Computed values

| compound | space group | case | theory | remark | result |
|---|---|---|---|---|---|
| low-cristobalite SiO₂(101) (single-silanol coverage: 4.9 nm⁻²) | - | band of the Si-O stretch of OH bonded to Si (mixed with the bend of OH bonded to Si; motion of the slab's own bonds; the lower in wavenumber of 2 such; one mode per cell) at the reacting site before the step Zr-O-H* + HfCl4 → Zr-O-HfCl3* + HCl (earlier: ZrCl4 binds at O-H and loses Cl as HCl, then H2O replaces the grafted group's Cl with OH, releasing HCl (three times)), 1.6 nm² surface cell | GGA-PBEsol | not checked against measurements | out-of-plane IR intensity per cell 2.1 km/mol |
| fully strained Al₀.₂₅Ga₀.₇₅N epilayer on GaN(0001) | - | Al atom (bonded to 3 N at 1.87 to 1.90 Å; 1.9 Å from the defect's centre; 6.2 Å into the Al0.25Ga0.75N from the interface at the N face (000-1) of GaN) at an N vacancy (charge 0; spin moment 1 μB; 6.1 Å into the Al0.25Ga0.75N from the interface at the Ga face (0001) of GaN) in a stack | PBEsol ΔSCF on HSE06 geometries | atoms' shifts narrowly missed their lab check; one small model of the interface; the alloy is an ordered stand-in; the frozen core made Al's shifts 12% off in test molecules | Al 2p ΔBE, initial-state part (with defect minus without, same atom) 0.63 eV |
| single Cd atom on freestanding 1T-HfSe₂ monolayer with one Se vacancy in the top Se layer | - | - | RPBE on r2SCAN+rVV10 geometries | not checked against measurements; assumes that the spin changes freely | through-sheet diffusion barrier from above, starting at the landing site 2.88 eV; penetration barrier from below, relative to the landing site 2.31 eV |
| SiH₃CH₃* scission to SiH₂CH₃* + H* over Ni-terminated δ-phase Ni₂Si (100) (lattice axes b < a < c) carrying 7.6 preadsorbed CH₃ per nm² | - | supercell area of 1.05 nm² | harmonic transition-state theory on r2SCAN+rVV10//rev-vdW-DF2 | the same calculation in rev-vdW-DF2 missed its lab check on clean surfaces' barriers; the layer rearranges into a higher form than its reference, and a lower one may exist; the search may have missed a lower arrangement of the layer; getting through the layer probably has a higher barrier | log10 of the forward rate constant in s⁻¹ at 200 °C 7.1; log10 of the forward rate constant in s⁻¹ at 300 °C 7.6; log10 of the forward rate constant in s⁻¹ at 400 °C 8.0; log10 γ (reaction probability per gas-phase collision with the surface, no blocking by the layer, 300 °C) -5.2 |
| ZnTe | F4̄3m | V_Zn defect, energetically preferred configuration in each charge state | r²SCAN | the spin is unsure; not checked against measurements | relaxation volume ΔV_rel of the 0 charge state -0.9 Å3; (dE_f/dε_∥)_min over orientations, (001) biaxial strain, tension positive, q = 0 -30 meV/%; largest (most positive or least negative) strain derivative of the formation energy among defect orientations, (001) biaxial tension, q = 0 68 meV/%; dE_f/dε for uniaxial stress ∥ [110] (ε > 0 in tension, q = 0, min. over orientations) -15 meV/%; highest slope of formation energy vs. tensile strain among defect orientations, uniaxial stress along [110], charge 0 65 meV/% |
| SiHCl3 adsorbed on Si-terminated Mo3Si(110) precovered with 3.7 PF3 per nm² | - | 1.35 nm² cell | rev-vdW-DF2 | this method missed its lab check on clean surfaces | E_ad (negative = bound) -0.55 eV |
| polar orthorhombic HfO₂ | Pca2₁ | N_O defect, 4-coordinate O site, mean O–Hf bond length 2.18 Å, spin-only moments 1 μB (charge 0) and 0 μB (charge -1), charge 0 in a higher-lying local minimum | HISS + one-dimensional multiphonon theory with HSE06 coupling | from an extrapolated curve; depends on where the coupling is taken; such values missed their lab check badly, and real capture can be far faster | hole-capture cross section of the -1 charge state at 300 K, direct multiphonon process 8.4e-16 cm² |
| the aqueous conversion of [NiF4(H2O)2]⁻ (octahedral, doublet) to [NiF4(H2O)]⁻ (trigonal bipyramidal, quartet) | - | balanced by liquid water | PBE0-D3(BJ)/SMD//B3LYP-D4 with no outer waters | not checked against measurements | standard-state Gibbs free energy change (25 °C) 3.4 kJ mol⁻¹ |
| Ru₂Al₃ | I4/mmm | vacancy-mediated migration of copper, occupying the Al lattice site, associated with a missing Al atom | optB86b-vdW on r2SCAN geometries | not checked against measurements | impurity–vacancy binding energy (positive if attractive) -0.02 eV |
| aqueous Ti-O scission with HF as the etching species (Ti(OH)₃-OTi(OH)₃ cluster for TiO₂) | - | 3 additional explicit water molecules, 1 M etchant, pathway in which the metal first binds the incoming group | LC-ωPBE-D3(BJ)/SMD//B3LYP-D4 | this method missed its lab check; the metal has fewer neighbors than in many solids, so may react far more easily than its film; the metal may hold too few waters; ωB97M-V's barriers on metals are below measured ones; forms with a further bridge, which can be much lower, were left out | Gibbs energy of activation at 25 °C taken as the largest increase from the reactants or any preceding minimum 37.3 kJ mol⁻¹; log10 of the pseudo-first-order Eyring rate constant per bond in s⁻¹ at 25 °C and 1 mol/L etchant 6.3 |
| dissociative electron ionisation of isolated Cr(CO)₄(N₂) (products: Cr(CO)₄, N₂⁺, 2 e⁻) | - | - | r2SCAN-D4//ωB97X-D3(BJ) | - | thermodynamic threshold energy at 0 K 16.61 eV |
| bare iridium (111) substrate | - | band of the rock of CH3 bonded to N (the 3rd highest in wavenumber of 3 such; one mode per cell) at the reacting site after the step SiMe3* → SiMe2* + Me* (earlier: SiMe3(NMe2) dissociates at its bond to NMe2), 1.0 nm² surface cell | GGA-PBEsol | not checked against measurements; the product may have lower forms | out-of-plane IR intensity per cell 0.0 km/mol |
| amorphous gallium-zinc oxide (1:2 Ga:Zn) | - | Zn atom (bonded to 4 O at 1.93 to 2.07 Å), quenched structure 7, no defects | r2SCAN with semicore states | such values missed their lab check; a learned potential made the glass | ⁶⁷Zn C_Q 15.8 MHz |
| monoclinic HfO2(001) between Ti3AlC(001) electrodes | - | added Si atom (bonded to 4 O at 1.63 to 1.67 Å; 2.9 Å into the monoclinic HfO2(001) from the electrode's outer plane) at Si on Hf's site (2.9 Å into the monoclinic HfO2(001) from the electrode's outer plane) in a stack | PBEsol ΔSCF on r2SCAN geometries | atoms' shifts narrowly missed their lab check; one small model of the interface; the stack's own moments are left out; the oxide's binding energies are probably too high | Si 2p BE (vs. E_F, calibrated to one measured line) 103.34 eV |
| rutile TiO2 with 1 In for Ti and 1 interstitial Li in 16 formula units | - | lowest arrangement found, stress-free, space group P1, the ideal rutile cell's axes a ≤ b, single domain at 0 K and fixed strain | r2SCAN+rVV10 with PBEsol's Born charges and ε∞ | this method missed its lab check; the rutile cell can't hold a distortion that may lower it; undoped rutile TiO2 comes out much too soft | secant permittivity along c between ±1 MV/cm 171; electric polarisation induced by a 1 MV/cm field in the less polarisable sense of the c axis 14.05 μC/cm²; W_st at 1 MV/cm (along c, stiffer sense) 6.77 J/cm³; change in c-axis polarization on applying 1 MV/cm along c with the softer polarity 16.11 μC/cm²; energy stored per unit volume at 1 MV/cm with the field along c in the more easily polarised sense 8.12 J/cm³ |
| Pd | Fm3̄m | under uniaxial tension along [100], all other stress components relaxed | r²SCAN | a lower, probably false magnetic state was set aside; past the first instability in r2SCAN | lateral strain in the [010] direction at 22.5% elongation -5.7 %; lateral strain in the [010] direction at 25% elongation -6.0 %; lateral strain in the [010] direction at 27.5% elongation -6.2 %; lateral strain in the [010] direction at 30% elongation -6.5 %; lateral strain in the [010] direction at 32.5% elongation -6.7 %; lateral strain in the [010] direction at 35% elongation -6.9 % |
| Cu | Fm3̄m | ordered alloy with Se substituting for 1 of 16 Cu atoms, neutral Cu₁₅Se cell of space group Im-3m, uniaxial tension along [110], other stress components relaxed | r²SCAN | - | ε_trans (⊥ load, ⊥ [001]) at ε_axial = +1% 0.1 %; ε_trans (⊥ load, ⊥ [001]) at ε_axial = +2.5% 0.3 %; ε_trans (⊥ load, ⊥ [001]) at ε_axial = +5% 0.8 %; ε_trans (⊥ load, ⊥ [001]) at ε_axial = +6.2% 1.1 %; ε_trans (⊥ load, ⊥ [001]) at ε_axial = +7.5% 1.4 %; ε_trans (⊥ load, ⊥ [001]) at ε_axial = +8.2% 1.6 % |
| H-covered Ru(0001) (θ = 1 ML, fcc sites) | - | Si atom (bonded to H and N, and to 3 Ru of the surface) of intact adsorbed SiH3(NEt2), surface coverage 0.99 nm⁻² | r2SCAN ΔSCF on r2SCAN+rVV10 geometries | not checked against measurements | core-level Si 2p3/2 binding-energy shift (relative to Si bonded to 3 H and N in gaseous SiH3(NEt2), after adding the adsorbate-free surface's work function) -1.16 eV; initial-state part of the Si 2p3/2 shift (relative to Si bonded to 3 H and N in gaseous SiH3(NEt2), after adding the adsorbate-free surface's work function) 1.81 eV; final-state (screening) part of the Si 2p3/2 shift (relative to Si bonded to 3 H and N in gaseous SiH3(NEt2), after adding the adsorbate-free surface's work function) -2.97 eV |
| tetragonal SrTiO₃ | - | Zn_Ti defect, charge -1, spin 1/2, about C1 symmetry, nucleus: O with 1 Ti at 1.83 Å, 1 Zn at 2.06 Å and 3 Sr at 2.60 to 2.81 Å, 3.04 Å from the atom with the most spin | HSE | this charge is never the stable one; some of the distortion may be the host's own | l = 1 component of the spin population in the atom's PAW sphere 0.017 electrons |
| the gas-phase dissociative electron attachment e⁻ + P(NEtMe)2(OH) → P(NEtMe)(OH)⁻ + NEtMe | - | - | B2GP-PLYP-D3(BJ)//ωB97X-D3(BJ) | not checked against measurements | thermodynamic threshold energy at 0 K 2.54 eV |
| V_O near the a-Al₂O₃/bixbyite-In₂O₃(001) interface | - | bixbyite In₂O₃, d = 2.5 Å from interface 2, 4 In neighbours | HSE | one site in one model; one charge is only metastable; this method missed its lab check | E_t − E_v (+1/0), a-Al₂O₃ 2.36 eV; energy from the +1/0 transition level up to the amorphous Al₂O₃ CBM 3.08 eV |
| silicon vacancy (V_Si) in the vicinity of the Si(111)-SiO₂ interface | - | 1.5 Å into the Si from interface 2, at a site bonded to 4 Si | HSE | one site in one model; one charge is only metastable; the defect moves or rebonds away from this site; includes a wider rearrangement of the stack; this method missed its lab check | (+1/0) charge transition level above the Si VBM -0.08 eV; E_CBM(Si) − ε(+1/0) 1.21 eV; E_t − E_v (+1/0), a-SiO₂ 3.57 eV; energy from the +1/0 transition level up to the amorphous SiO₂ CBM 3.90 eV |
| interstitial H in amorphous In-Hf-Zn oxide (In:Hf:Zn = 3:1:2) | - | 145-atom sample no. 5 | HSE06 (relaxed in HSE06) | a learned potential made the glass; not checked against measurements; the RPA puts such levels lower in energy | level depth E_C − ε(+1/-1) with each charge at its own most stable site (charge -1 limited to the hydride form) -0.59 eV; CTL (+1/-1) depth from the CBM, most stable site at each charge -0.16 eV |
| ZnO(0001) (wurtzite, hydroxylated, 5.6 bridging OH/nm²) | - | surface Zn atom (bonded to 3 O, and to N of the adsorbate; 1.0 Å below the adsorbate-free surface's top heavy atom) beside the adsorbed product of the step O-H* + Ta(NMe2)5 → O-Ta(NMe2)4* + HNMe2, surface coverage 0.92 nm⁻² | r2SCAN ΔSCF on r2SCAN+rVV10 geometries | its lab check passed, but had no case like this; the slab has an unscreened polarization field; the product may have lower forms | Zn 2p3/2 core-level shift from the substrate line (final-state part only) 0.00 eV |
| HfZrO₄ | Pc | Pt_Hf defect, polar orthorhombic phase, Hf and Zr in alternate (001) planes, charge -3, spin 1/2, about C1 symmetry, nucleus: Pt with 3 O at 2.00 to 2.26 Å, 1 Zr at 2.77 Å and 1 Hf at 2.94 Å, part of the defect and with the most spin | DD-PBE0 on HSE06 geometries | this charge is never the stable one | Voronoi spin population of the atom 0.656 electrons |
| dimerized silicon (100)-(2×1) whose dimers each carry one hydrogen atom and one OH group, the latter always on the same side of the row | - | reaction O-H* + O-SiH(NMe2)2* → (O)2SiH(NMe2)* + HNMe2 (later ligand exchange; following O-H* + SiH(NMe2)3 → O-SiH(NMe2)2* + HNMe2; the grafted Si is bonded to one O of the surface), cell area 1.18 nm² | HSE06-D3(BJ)//r2SCAN+rVV10 with a ωB97M-V cluster correction | r2SCAN+rVV10 missed its lab check on barriers; may be largely strain | energy barrier 0.93 eV; E_a,rev (from adsorbed products) 0.96 eV |
| the reaction Zn(C2H5)2* → Zn(C2H5)* + C2H5* on Rh(111) precovered with 15.9 Zn per nm² | - | 1.01 nm² cell | rev-vdW-DF2 | this method missed its lab check on clean surfaces' barriers | energy barrier for the surface reaction from the adsorbed initial state 0.20 eV; transition-state level on the energy profile, with the gas-phase reactant as zero -0.26 eV |
| amorphous In-Ga-Zn oxide (In:Ga:Zn = 1:3:6) | - | O atom (neighbours Ga at 1.86 Å (which has 4 O), Ga at 1.89 Å (4 O), In at 2.17 Å (7 O); 3.36 Å from the defect) at an O vacancy (charge +2; the missing O was bonded to 1 Ga and 2 Zn; nearest metals Zn at 2.3 Å, Zn at 2.4 Å, Zn at 2.9 Å, Ga at 3.0 Å and Ga at 3.1 Å), 1 eV broadening, energy scale calibrated to ZnO's measured peak | r2SCAN with a full core hole | such values missed their lab check; a learned potential made the glass; includes a lasting rearrangement of the glass | onset energy of the oxygen K-edge NEXAFS spectrum at the 0.25 Mb level 532.74 eV; E_centroid (O K-edge XAS, 528–548 eV) 538.46 eV; O K-edge XAS peak position (1st of 3 peaks) 534.6 eV; energy of the 2nd of 3 peaks in the O K-edge XANES 538.5 eV; oxygen K-edge NEXAFS peak position (3rd peak out of 3) 545.9 eV |
| pristine (100) facet of TiN | - | one impact of a neutral 35 eV Ar atom, normal incidence, on a line 1.08 Å from N at the top and 1.12 Å from Ti 0.2 Å below the top, slab at 0 K, depth measured down from the highest host atom, negative above it | r2SCAN molecular dynamics | one trajectory, not a mean | substrate kinetic energy E_k at 1 fs 0.00 eV; substrate kinetic energy E_k at 6 fs 0.00 eV; substrate kinetic energy E_k at 11 fs 0.00 eV; substrate kinetic energy E_k at 16 fs 0.03 eV; substrate kinetic energy E_k at 21.4 fs 0.80 eV; substrate kinetic energy E_k at 26.6 fs 5.31 eV |
| copper substituting for cobalt at the coincidence interface between Si-terminated CoSi₂(111) and Ru(0001) | - | areal solute density 1/0.86 nm⁻², commensurate 7:13 surface cells, θ = 5.2°, ε(Ru) = 2%, 2% | GGA-PBEsol | the same calculation in r2SCAN missed its lab check; an idealized interface, with no sites tried inside the Ru; the conductor would break within itself first | Δ(2γ_int) per solute atom in the Rice-Wang model, solute on the CoSi₂ fracture surface (negative = embrittling) -0.30 eV |
| Hf(NMe2)4 adsorbed on bare monoclinic ZrO2(001) | - | coverage 0.93 per nm², intact | r2SCAN+rVV10 | partly dissociated, with a bond stretched by over 18%; the clean slab may have lower forms | shortest adsorbate–surface N–Zr distance 2.17 Å; shortest adsorbate–surface Hf–O distance 2.16 Å; largest-magnitude change in Hf-N bond length on adsorption (signed) 0.372 Å; largest-magnitude change in C-N bond length on adsorption (signed) 0.041 Å |
| am-InGaZnO₄ with a surface OH concentration of 6.9 per nm² | - | N atom (in C6H18N3Ta; bonded to 2 C and Ta; N-C 1.46 Å, N-Ta 1.94 Å) of the adsorbed product of the step O-H* + O-Ta(NMe2)4* → (O)2Ta(NMe2)3* + HNMe2 (earlier: Ta(NMe2)5 binds at O-H and loses NMe2 as HNMe2), surface coverage 0.86 nm⁻² | HSE06 ΔSCF on r2SCAN+rVV10 geometries | not checked against measurements; one small patch, and a learned potential made the glass; the surface is metastable, as it has a lower form; the product may have lower forms | ΔBE(N 1s) referenced to N with 2 C neighbors and one Ta neighbor in gaseous Ta(NMe2)5, 5-atom average 1.11 eV |